{"compound": "non-crystalline In-Ga oxide of metal composition In:Ga = 1:2", "system": "Ga atom (bonded to 4 O; 2.99 Å from the defect) at interstitial H (charge +1; as a hydroxyl; nearest metals Ga at 2.3 Å, Ga at 2.4 Å, In at 2.8 Å, Ga at 3.0 Å and Ga at 3.0 Å)", "method": "r²SCAN", "remark": "such values missed their lab check; a learned potential made the glass", "⁷¹Ga NMR quadrupolar coupling parameter C_Q [MHz]": 17.8, "asymmetry η_Q of the quadrupole coupling tensor": 0.72}
{"compound": "non-crystalline In-Ga oxide of metal composition In:Ga = 1:5", "system": "Ga atom (bonded to 4 O; 3.05 Å from the defect) at interstitial H (charge -1; as a hydroxyl; nearest metals Ga at 2.4 Å, Ga at 2.5 Å, In at 2.6 Å, Ga at 3.0 Å and Ga at 3.1 Å)", "method": "LAK on r2SCAN geometries", "remark": "such values missed their lab check; a learned potential made the glass; metals trap two of the electrons, and in HSE06 such forms are almost never as stable as charge +1", "⁷¹Ga NMR quadrupolar coupling parameter C_Q [MHz]": -17.5}
{"compound": "amorphous In-Ga-Zn oxide (In:Ga:Zn = 1:4:1)", "system": "Ga atom (bonded to 4 O; 2.28 Å from the defect) at an O vacancy (charge +2; the missing O was bonded to 3 Ga; nearest metals Ga at 1.7 Å, Ga at 2.3 Å, Ga at 2.3 Å, Ga at 3.4 Å and Ga at 3.6 Å)", "method": "r²SCAN", "remark": "such values missed their lab check; a learned potential made the glass", "⁷¹Ga NMR quadrupolar coupling parameter C_Q [MHz]": 28.3, "asymmetry η_Q of the quadrupole coupling tensor": 0.39}
{"compound": "non-crystalline In-Ga oxide of metal composition In:Ga = 2:1", "system": "Ga atom (with a share of the trapped electrons; neighbours O at 1.90, 1.96, 2.02 and 2.07 Å; nearest metal In at 2.71 Å; 4.5 Å from the defect) at interstitial H (charge -1; as a hydroxyl; nearest metals Ga at 2.3 Å, Ga at 2.4 Å, In at 2.6 Å, In at 2.8 Å and Ga at 3.0 Å)", "method": "r²SCAN", "remark": "such values missed their lab check; a learned potential made the glass; it may ionize in a larger cell; metals trap two of the electrons, and in HSE06 such forms are almost never as stable as charge +1; includes a lasting rearrangement of the glass", "⁷¹Ga NMR quadrupolar coupling parameter C_Q [MHz]": 5.5, "asymmetry η_Q of the quadrupole coupling tensor": 0.28}
{"compound": "non-crystalline Ga-Zn oxide of metal composition Ga:Zn = 5:1", "system": "Ga atom (bonded to 4 O; to 5 O without the defect; 2.06 Å from the defect) at an O vacancy with one H 2.9 Å away (charge -1; as H on metal; the missing O was bonded to 3 Ga; the metals nearest to the vacant site are Ga at 1.5 Å, Ga at 1.6 Å, Ga at 2.1 Å, Ga at 3.1 Å and Ga at 3.5 Å)", "method": "LAK on r2SCAN geometries", "remark": "such values missed their lab check; a learned potential made the glass; metals trap two of the electrons", "⁷¹Ga NMR quadrupolar coupling parameter C_Q [MHz]": -24.1}
{"compound": "amorphous In-Ga-Zn oxide (In:Ga:Zn = 2:3:1)", "system": "Ga atom (bonded to 4 O at 1.82 to 1.87 Å), defect-free, quenched sample 8", "method": "r2SCAN with semicore states", "remark": "such values missed their lab check; a learned potential made the glass", "⁷¹Ga NMR quadrupolar coupling parameter C_Q [MHz]": 18.6}
{"compound": "non-crystalline Ga-Zn oxide of metal composition Ga:Zn = 2:1", "system": "Ga atom (bonded to 4 O; to 5 O without the defect; 1.45 Å from the defect) at an O vacancy (charge 0; the missing O was bonded to 3 Ga; nearest metals Ga at 1.4 Å, Ga at 2.2 Å, Ga at 2.8 Å, Zn at 3.3 Å and Ga at 3.3 Å)", "method": "r²SCAN", "remark": "such values missed their lab check; a learned potential made the glass", "⁷¹Ga NMR quadrupolar coupling parameter C_Q [MHz]": 11.6, "asymmetry η_Q of the quadrupole coupling tensor": 0.89}
{"compound": "amorphous form of Ga2O3", "system": "Ga atom (bonded to 4 O; to 5 O without the defect; 3.44 Å from the defect) at an O vacancy holding two H (charge 0; as two H on metals; the missing O was bonded to 3 Ga; nearest metals Ga at 1.9 Å, Ga at 2.2 Å, Ga at 2.6 Å, Ga at 2.7 Å and Ga at 2.9 Å)", "method": "HSE06 on r2SCAN geometries", "remark": "such values missed their lab check; a learned potential made the glass", "⁷¹Ga NMR quadrupolar coupling parameter C_Q [MHz]": -9.2}
{"compound": "non-crystalline Ga-Zn oxide of metal composition Ga:Zn = 1:1", "system": "Ga atom (neighbours O at 1.86, 1.90 and 1.91 Å; H at 1.56 Å; nearest metal Ga at 2.93 Å; 1.56 Å from the defect) at an O vacancy holding one H (charge -1; as H on metal; the missing O was bonded to 1 Ga and 3 Zn; nearest metals Ga at 1.8 Å, Zn at 2.6 Å, Zn at 2.6 Å, Zn at 2.7 Å and Ga at 2.8 Å)", "method": "r²SCAN", "remark": "such values missed their lab check; a learned potential made the glass; metals trap two of the electrons; includes a lasting rearrangement of the glass; the sign means little, as η is near 1", "⁷¹Ga NMR quadrupolar coupling parameter C_Q [MHz]": 18.1, "asymmetry η_Q of the quadrupole coupling tensor": 0.96}
{"compound": "amorphous In-Ga-Zn oxide (In:Ga:Zn = 2:1:2)", "system": "Ga atom (bonded to 4 O; 3.84 Å from the defect) at two interstitial H from a split H2 (charge 0; as one H on metal and a hydroxyl; the metals nearest to either H are In at 1.9 Å, Zn at 2.4 Å, Zn at 2.4 Å, Zn at 2.5 Å and Zn at 2.5 Å)", "method": "r²SCAN", "remark": "such values missed their lab check; a learned potential made the glass", "⁷¹Ga NMR quadrupolar coupling parameter C_Q [MHz]": -15.8, "asymmetry η_Q of the quadrupole coupling tensor": 0.10}
{"compound": "amorphous InGaZnO_x (In/Ga/Zn molar ratio 1/3/6)", "system": "Ga atom (bonded to 5 O; 3.73 Å from the defect) at an O vacancy with one H 4.0 Å away (charge -1; as H on metal; the missing O was bonded to 2 Ga and 2 Zn; the metals nearest to the vacant site are Ga at 1.3 Å, Zn at 1.8 Å, Zn at 2.0 Å, Zn at 3.1 Å and Ga at 3.6 Å)", "method": "r²SCAN", "remark": "such values missed their lab check; a learned potential made the glass; metals trap two of the electrons, and in HSE06 such forms are almost never as stable as charge +1; includes a lasting rearrangement of the glass", "⁷¹Ga NMR quadrupolar coupling parameter C_Q [MHz]": 8.3, "asymmetry η_Q of the quadrupole coupling tensor": 0.61}
{"compound": "amorphous In-Ga-Zn oxide (In:Ga:Zn = 1:3:2)", "system": "Ga atom (bonded to 5 O; 3.85 Å from the defect) at interstitial H (charge -1; as H on metal; nearest metals Zn at 1.8 Å, In at 2.0 Å, Zn at 2.6 Å, Ga at 2.8 Å and Ga at 2.9 Å)", "method": "HSE06 on r2SCAN geometries", "remark": "such values missed their lab check; a learned potential made the glass; usually not the lowest form at this charge", "⁷¹Ga NMR quadrupolar coupling parameter C_Q [MHz]": 4.8}